Within r2SCAN+rVV10 with HSE06 band edges, Fm-3m Yb(110) on F-43m ZnS(110) (remark: this method failed a lab check: a barrier's change between two metals on one substrate) is found to have an electron barrier of 0.956 eV and a hole barrier of 2.45 eV.
Within r²SCAN, Rb$_3$LiGe$_9$ (space group P4, tetragonal) is found to have a bulk modulus of 12 GPa.
the Gd$_3$Si$_5$–InAs(110) interface was studied in r2SCAN with HSE06 band edges (remark: this method failed a lab check: a barrier's change between two contacts on one III–V crystal; this method failed a lab check: a barrier's change between two nitrides or other such compounds on Si or Ge; 4f levels left out), where its electron barrier equals -0.787 eV and its hole barrier equals 1.04 eV.
Sr(10-10) (P6$_3$/mmc) grown on Mo$_3$Ge(100) (Pm-3n), coincidence cell 2 was studied in r2SCAN+rVV10, where its work of separation equals 2.02 J/m², its shortest distance across equals 3.07 Å and its contact potential equals -2.03 eV.
the GaAs(110) (F-43m)/MgGeN$_2$(010) (Pna2$_1$) heterointerface was studied in r2SCAN+rVV10 with HSE06 band edges, where its valence offset (film less substrate) equals 1.94 eV and its conduction offset (film less substrate) equals -0.919 eV.
Ir(100) (Fm-3m) grown on LiH(100) (Fm-3m), coincidence cell 2 was studied in r2SCAN+rVV10, where its shortest distance across equals 1.66 Å and its interface dipole equals 4.17 eV.
CsCl-type MgPd (110) (space group Pm-3m, cubic) was studied in r²SCAN, where its work function equals 4.12 eV.
Within r2SCAN+rVV10 with HSE06 band edges, the CaWO$_4$(001) (I4$_1$/a)/CdSe(11-20) (P6$_3$mc) heterointerface is found to have a valence offset (film less substrate) of -2.81 eV and a conduction offset (film less substrate) of 1.32 eV.